DFT results

Within r2SCAN+U, triclinic CaVO3 in P-1 is found to have a lowest optical phonon frequency at Γ of 183 cm⁻¹.
Within hybrid DFT (HSE06), orthorhombic K5Na2LiSi8 in Pbca is found to have a theoretical minimum direct band gap of 2.23 eV.
Within r2SCAN+rVV10, cubic Sr2Ir in Fm-3m is found to have an enthalpy of formation of -0.07 eV atom⁻¹.
tetragonal Be2SeS in P-4m2 was studied in DFT (r2SCAN), where its total magnetic moment per atom equals 0.00 μB/atom.